Task: estimate the r2SCAN+U result for cubic F6FeLiNa2 (space group Fm-3m).
Answer: max. atomic moment 4.07 μB, spontaneous magnetization 0.00 T and magnetic energy difference ΔE = E_other − E_FM (lowest-energy other order) -2 meV per magnetic atom